DFT results

| Crystal | System | Method | Remark | Binding energy (positive if bound) relative to interstitial F 7.2 Å into the 4H-SiC (Fermi level at the VBM of 4H-SiC) [eV] | Binding energy (positive if bound) relative to interstitial F 7.2 Å into the 4H-SiC (Fermi level at mid-gap of 4H-SiC) [eV] | Binding energy (positive if bound) relative to interstitial F 7.2 Å into the 4H-SiC (Fermi level at the CBM of 4H-SiC) [eV] |
|---|---|---|---|---|---|---|
| C dangling bond (backed by three C, a C on a Si site of the top layer) with added F near the interface of SiO2 on the polar faces of 4H-SiC (model 4) | interface 1 (SiO2 on the silicon face, (0001), of 4H-SiC), 1.1 Å into the 4H-SiC | HSE | one site in one model; the site was built around H, so may be tight; a lower structure may be missing; not checked against measurements | 2.81 | 4.80 | 3.23 |